BWO (C2/m), -1% (100) biaxial strain / DFT-r2SCAN / a: 16.39 Å / b: 3.780 Å / cell parameter along the c axis: 8.171 Å / ρ: 9.351 g/cm^3 / mean nearest-neighbour (NN) spacing: 2.050 Å / shortest bond length from Bi to its first coordination sphere: 2.289 Å; vs observed: unstrained Bi2WO6 (Pca21): density 9.5 g/cm³
Ti2NbMoC3 (Cm) / TM / calculated Eg: 0.00 eV
AgMnSe2 (R3m) / DFT (LDA) (remark: doubtful: it relaxed to a cell whose proportions differ from the given one's by over 8%) / volume: 18.1 Å3/atom
Zr8NiPtGa2 (P422) / MACE-MPA-0 (machine-learned potential) (remark: without LO-TO splitting) / ω_max(Γ): 191 cm-1
C4H5N3O5 (P-1), at 3 GPa / r²SCAN+D3(BJ) (remark: doubtful) / direction-averaged hole mass mh (harmonic mean): 2.831 mₑ
C9H9ClO3 (P2_1) / r²SCAN+D3(BJ) (remark: without LO-TO splitting) / ω_max(Γ): 3218 cm-1
ScGe3O6H3 (R3m) / WC (remark: doubtful) / direction-averaged hole mass mh (harmonic mean): 3.863 mₑ
Cu2CoSnSe4 (I-42m) / DFT-r2SCAN / net magnetic moment μ: 0.37 μB/atom